Calculated properties

## free-standing HfO$_{2}$ slab (parent phase: monoclinic P21/c, orientation: (110), cation layers: 8), with 1 HF taken up on each face per 38 Å² cell
r2SCAN on r2SCAN+rVV10 geometries results
remark: not checked against measurements; sensitive to the arrangement of H
absolute value of the vacuum-level discontinuity across the film: 0.00 eV